Formula & System & Theory & Remark & Quadrupole coupling C_Q of ¹⁷O [MHz] \\
\hline
amorphous form of InGaZnO₄ & O atom (bonded to 1 In and 3 Zn; 2.68 Å from the defect) at an O vacancy (charge 0; the missing O was bonded to 1 In and 3 Zn; nearest metals Zn at 1.6 Å, In at 1.7 Å, Zn at 1.8 Å, Zn at 2.8 Å and Zn at 3.3 Å) & LAK on r²SCAN geometries & such values missed their lab check; a learned potential made the glass; includes a lasting rearrangement of the glass & 3.39 \\